Computed values

When C8H6Te2 (P21/c) (at 0.5 GPa) is calculated with rVV10 (remark: doubtful: the result may have an error that comes from the set-up or the analysis), the electron effective mass is 2.83 mₑ.

We ran DFT-LDA on Al2Ga2Se3S (P3m1) and found that its mean atomic volume is 22.9 Å³ per atom.

When ZrAu3NaSe2S2 (Cmm2) (lattice fixed to that of NaAg3ZrSe2S2) is calculated with r2SCAN meta-GGA, the theoretical minimum direct energy gap is 0.577 eV.

When FeCuBr2I2 (P1) is calculated with r2SCAN+rVV10, the largest single-site spin moment (m_max) is 3.727 Bohr magnetons.

When HgNi2Co (P4/mmm) is calculated with RPA@PBEsol (remark: doubtful: it includes the strain energy of another functional's geometry), the ΔHf is 0.14 eV/atom.

When perovskite KNiF3 (Pm-3m) (-1.5% biaxial strain in the (001) plane) is calculated with r2SCAN meta-GGA (remark: doubtful), the directional harmonic mean hole mass ⟨1/mh*⟩⁻¹ is 7.362 mₑ.

We ran r2SCAN+rVV10 on NiCs2IClBr2 (Pm) (lattice fixed to that of Cs2PtIClBr2) and found that its theoretical minimum direct energy gap is 0.905 eV.

When Cu3BaO4 (Cmmm) is calculated with PBEsol+DMFT, the largest lasting magnetic moment of any d shell in the paramagnetic regime is 0.444 Bohr magnetons, the largest unscreened (instantaneous) d-shell local moment is 0.905 Bohr magnetons and the quasi-particle mass in units of the bare band mass is 3.014.

We ran DD-r2SCANH on Cu2ZnSiS4 (Pmn21) (-0.75% uniaxial strain along [001]) and found that its theoretical minimum direct energy gap is 2.807 eV and its median photon energy of the optical transitions is 7.327 eV. Measurements on unstrained Cu2ZnSiS4 (wurtz-stannite, Pmn21) find a smallest direct gap of 3.39 eV (single crystal, E perpendicular to c, extrapolated to 0 K, piezoreflectance).

We ran DFT (PBEsol) on InSb (P63/mmc) (on the lattice of InAs) and found that its bulk modulus B0 is 128 GPa. When unstrained InSb (F-43m) is measured, the bulk modulus is 46.2 GPa.

When Pd7Au2 (P-31m) is calculated with EAM (force field), the mean atomic volume is 15.2 Å³ per atom.

We ran DFT-LDA on TiSiC2 (P6_3mc) (+3.6% [0001]/[11-20] shear strain) and found that its energy difference ΔE with respect to the unstrained lattice is 2.596 meV/atom and its τ_shear is 2.003 GPa.

When Fe17La2 (R-3m) (under biaxial strain of +2% in the (0001) plane, other dimensions fixed) is calculated with MACE-MPA-0 (machine-learned potential), the energy difference ΔE with respect to the unstrained lattice is 9.676 meV/atom and the mean in-plane stress (negative in compression) is 5.290 GPa.

We ran r2SCAN meta-GGA on In5Y3 (Cmmm) and found that its ΔHf is -0.57 eV/atom.

When BaGd2Se3 (P-3m1) (on the lattice of BaLa2Se3) is calculated with DFT (PBEsol), the stiffness matrix element C13 is 26.53 GPa, the stiffness matrix element C33 is 71.74 GPa, the stiffness matrix element C44 is 38.85 GPa, the largest single-site spin moment (m_max) is 6.783 Bohr magnetons, the isotropic Poisson ratio (VRH) is 0.205 and the longitudinal wave velocity of the polycrystalline aggregate is 3.497 km s⁻¹.

We ran HSE06 hybrid DFT on SnPb3MgTe5 (R3m) (R3m-ordered, unlike-pair fraction 7%) (remark: doubtful: it includes the strain energy of another functional's geometry) and found that its E_rel (reference: R3m ordering, 29% unlike pairs) is 5.470 meV/atom.

We ran DFT (PBEsol) on Be8CoIrAl2 (P-4m2) (at 3 GPa) and found that its mean atomic volume is 8.9 Å³ per atom.

We ran WC on Zr3NbAl2C2 (P-3m1) (P-3m1 order with 0% unlike pairs) (remark: doubtful: it includes the strain energy of another functional's geometry) and found that its ΔHf is -0.69 eV/atom.

We ran vdW-DF-cx on NbBiPb2O6 (C2/m) (remark: doubtful: it includes the strain energy of another functional's geometry) and found that its ΔHf is -1.84 eV/atom.

When Ru3Mo2 (P3m1) is calculated with r2SCAN meta-GGA, the lattice parameter along the a axis is 2.745 angstrom, the length of lattice vector c is 22.09 angstrom, the density is 11.41 g/cm^3, the average nearest-neighbor distance is 2.682 angstrom, the minimum first-shell coordination distance d_min of Mo is 2.675 angstrom and the longest Mo–X distance (X = first-shell neighbor) is 2.941 angstrom.

We ran HSE06 hybrid DFT on GaCuMg2Se4 (I-4) and found that its strong-absorption edge at α = 10 × 10⁴ cm⁻¹ is 3.350 eV, its reflectance R at λ = 589 nm is 18.28 %, its index of refraction at 589 nm is 2.494, its optical extinction coefficient at a wavelength of 589 nm is 0.001, its index of refraction at 193 nm is 2.706 and its optical extinction coefficient at a wavelength of 193 nm is 1.272.

When CrTi2N3 (I4/mmm) ((001) plane strained biaxially by -0.75%) is calculated with DFT (PBEsol), the magnetic moment per atom is 0.32 μB per atom.

When C8H18N2O4 (C2/m) (1.5 GPa) is calculated with rVV10, the theoretical band-gap energy is 4.69 eV.

When FeLiNa2H6 (P-3m1) is calculated with PBEsol+SOC, the theoretical band-gap energy is 0.00 eV.

When Ga2Mg4N (I4_1/amd) is calculated with PET-MAD-S 1.6 (machine-learned potential) (remark: without LO-TO splitting), the top zone-centre optical mode is 556 cm^-1.

We ran GW (G0W0@r2SCAN) on SiSe2 (P-3m1) and found that its theoretical minimum direct energy gap is 1.992 eV.

When InHg2LiSe2S2 (P-4) ((001) plane strained biaxially by +1%) is calculated with r2SCAN meta-GGA, the mean atomic volume is 26.1 Å³ per atom.

When TlCuTiTe3 (P21/m) is calculated with HSE06 hybrid DFT, the mean atomic volume is 27.7 Å³ per atom.

When NaLi2MoO4 (P-42c) is calculated with LAK (remark: doubtful: it includes the strain energy of another functional's geometry), the energy relative to the I-42m ordering is 24.15 meV/atom.

We ran r2SCAN meta-GGA on In2AgMnTe4 (I-42m) ((001) plane strained biaxially by +3%) and found that its mean density of states in a window of roughly ±0.2 eV centred on EF is 0.335 states/eV per atom, its degree of spin polarisation around EF is -60.58 % and its largest single-site spin moment (m_max) is 4.162 Bohr magnetons.

When InGa5Al2P2As6 (Fmm2) (-4.5% biaxial strain in the (001) plane) is calculated with DFT (PBEsol), the mean atomic volume is 21.6 Å³ per atom.

When FeNi7 (P-6m2) is calculated with MACE-MPA-0 (machine-learned potential), the ΔHf is -0.03 eV/atom.